DFT results

Q: What does DFT-HSE06 give for gallium orthoniobate (I-4, tetragonal) (uniaxial strain ∥ [110]: -1%)?
A: The theoretical smallest direct gap is 6.558 eV.